Computed values

ωB97M-V/SMD//B3LYP-D4 with 12 explicit outer waters run on the aqueous equilibrium [MoO2(C2O4)2]²⁻ + C2H2O4 ⇌ [MoO2(C2HO4)2(C2O4)]²⁻, ligand, in any protonation state: oxalate (remark: not checked against measurements, and ωB97M-V/SMD's mean absolute error on binding constants is 2.5 log units) finished: logarithm of the equilibrium constant (log_10 K) at 25 °C = -5.6, standard free energy of reaction (ΔG°_r, 25 °C) = 32.0 kJ mol⁻¹
ωB97M-V/C-PCM//B3LYP-D4 with no outer waters run on aqueous equilibrium [MoO3(HPO4)]²⁻ + H3PO4 + H2O ⇌ [MoO2(HPO4)(H2PO4)(OH)(H2O)]²⁻, ligand, in any protonation state: phosphate (remark: not checked against measurements, and ωB97M-V/SMD's mean absolute error on binding constants is 9.3 log units) finished: logarithm of the equilibrium constant (log_10 K) at 25 °C = 7.2
ωB97M-V/C-PCM//B3LYP-D4 with no outer waters run on aqueous-phase association [Ge(OH)4] + C6H5NO2 ⇌ [Ge(C6H4NO2)(OH)3(H2O)], ligand, in any protonation state: picolinate (remark: not checked against measurements, and ωB97M-V/SMD's mean absolute error on binding constants is 9.3 log units) finished: logarithm of the equilibrium constant (log_10 K) at 25 °C = 1.3
PBE0-D3(BJ)/SMD//B3LYP-D4 with no outer waters run on solution equilibrium [TiO(OH)4]^2- + C2H6O2 <=> [TiO(C2H4O2)(OH)2]^2- + 2 H2O with water as the solvent, ligand, in any protonation state: ethylene glycol (remark: not checked against measurements, and ωB97M-V/SMD's mean absolute error on binding constants is 9.3 log units) finished: logarithm of the equilibrium constant (log_10 K) at 25 °C = 2.8
PBE0-D3(BJ)/SMD//B3LYP-D4 with no outer waters run on the aqueous equilibrium [RuO(OH)4] + C2H2O4 ⇌ [RuO2(C2O4)(H2O)] + 2 H2O, ligand, in any protonation state: oxalate (remark: not checked against measurements, and ωB97M-V/SMD's mean absolute error on binding constants is 9.3 log units) finished: logarithm of the equilibrium constant (log_10 K) at 25 °C = -0.2
ωB97M-V/C-PCM//B3LYP-D4 with no outer waters run on the aqueous equilibrium [MoO(OH)3(H2O)] + C6H8O7 ⇌ [MoO(C6H5O7)(H2O)2] + 2 H2O, ligand, in any protonation state: citrate (remark: not checked against measurements, and ωB97M-V/SMD's mean absolute error on binding constants is 9.3 log units) finished: logarithm of the equilibrium constant (log_10 K) at 25 °C = 4.1
ωB97M-V/SMD//B3LYP-D4 with 12 explicit outer waters run on reaction [MoO4]²⁻ + C6H6O ⇌ [MoO3(C6H5O)(OH)]²⁻ in aqueous solution, ligand, in any protonation state: phenolate (remark: not checked against measurements, and ωB97M-V/SMD's mean absolute error on binding constants is 2.5 log units) finished: logarithm of the equilibrium constant (log_10 K) at 25 °C = -5.6, standard free energy of reaction (ΔG°_r, 25 °C) = 31.7 kJ mol⁻¹
LC-ωPBE-D3(BJ)/SMD//B3LYP-D4 with no outer waters run on ligand-exchange equilibrium [WO2(C2H3O2)(OH)(H2O)2] + C2H4O2 ⇌ [WO2(C2H4O2)2(OH)2] + H2O in water, ligand, in any protonation state: acetate (remark: not checked against measurements, and ωB97M-V/SMD's mean absolute error on binding constants is 9.3 log units) finished: logarithm of the equilibrium constant (log_10 K) at 25 °C = -1.0